DFT results

Formula	Symmetry	System	Functional	Remark	E_vac − E_CBM [eV]	experimental value
CuPt-ordered InAlP2	R3m	(11-20) surface, 4.0 Å film	HSE03	-	3.52	-
SnSi3	P3m1, No. 156	(11-20) surface plane, 8.1 Å film, hydrogen-capped	GGA-PBEsol	-	3.31	-
ferroelectric LiTaO3	R3c	(11-20) surface, 10.3 Å film	PW91	-	3.49	-
Hg2GeO4	Fddd, No. 70	sheet, 2 layers	LDA	-	4.80	-
beta-gallium(II) sulfide	P63/mmc, No. 194	sheet, 2 layers	PBE+D3(BJ)	-	3.84	-
In2ClBr	Amm2	sheet, 3 layers	vdW-DF-cx	doubtful	3.11	-
CsKO	F-43m, No. 216	(110) surface plane, 9.3 Å film	LDA	-	1.39	-
Cd2MgSeTe2	P3m1, No. 156	(11-20) surface plane, 4.5 Å film	GGA-PBEsol	-	3.42	-
MgBrI	P3m1, No. 156	sheet, 3 layers	PBE+D3(BJ)	doubtful	2.88	-
SrCo2As2	I4/mmm, No. 139	(101) surface plane, 3.8 Å film	GGA-PBE	-	4.33	-
Ga2SeS	-	neutral sulfur monovacancy (V_S) in a sheet, 36-atom cell	GGA-PBE	doubtful	4.82	-
HgZnS2	R3m, No. 160	(11-20) surface plane, 5.9 Å film	GGA-PBEsol	-	4.29	-
ZrSnS4	-	(110) film, about 8 Å thick ({100} on the underlying cubic axes), with Te for the outermost S	GGA-PBE	-	5.27	-
C	R-3	(10-11) surface, 13.4 Å film, hydrogen-capped	GGA-PBEsol	-	0.98	-
hafnium oxide	-	(100) film, about 12 Å thick, with Se for the outermost O	LDA	-	5.24	-
BaSrTiHfO6	I-4	(100) surface, 11.4 Å film	GGA-PBEsol	-	3.26	-
Al5PAs4	Imm2, No. 44	(100) surface plane, 6.0 Å film	RPBE	-	4.83	-
Mg2ZnSTe2	P3m1, No. 156	(11-20) surface plane, 8.7 Å film	PBE+D3(BJ)	-	3.56	-
Ca4PAsI2	C2/m, No. 12	(010) surface plane, 6.5 Å film	GGA-PBE	-	2.83	-
WSeTe	P63mc, No. 186	sheet, 3 layers	r²SCAN	doubtful	5.28	-
In3Ga3Sb2As4	Cm, No. 8	(010) surface plane, 19.2 Å film	GGA-PBE	-	4.23	-
CsCdBr3	P63/mmc	(10-10) surface, 13.2 Å film	revTPSS	-	2.45	-
Al2CTe	R3m	(11-20) surface, 3.6 Å film	WC	-	3.50	-
Hg2ZnSeTe2	I-4m2, No. 119	(100) surface plane, 6.7 Å film	LDA	-	4.33	-
As4S3Se3	Cm, No. 8	sheet, 2 layers	PBE+D3(BJ)	doubtful	4.48	-
InGa2P3	P3m1, No. 156	(11-20) surface plane, 3.9 Å film	HSE06@PBE	-	3.42	-
KC	Immm	(100) surface, 7.0 Å film	GGA-PBEsol	-	0.94	-
boron nitride	F-43m, No. 216	(110) surface plane, 7.6 Å film	GGA-PBEsol	-	4.27	BN (cubic, F-43m): electron affinity = -0.3 eV
rutile germanium dioxide	-	(100) surface plane, 8.9 Å film	GGA-PBEsol	-	6.31	-
TaGe2Sb	R3m, No. 160	(11-20) surface plane, 3.7 Å film	GGA-PBE	-	4.33	-
thallium indium disulfide-III	P63/mmc, No. 194	(11-20) surface plane, 7.7 Å film	LDA	-	4.18	-
Sb3GaSe4Te2	Cm, No. 8	sheet, 1 layer	LDA	doubtful	4.69	-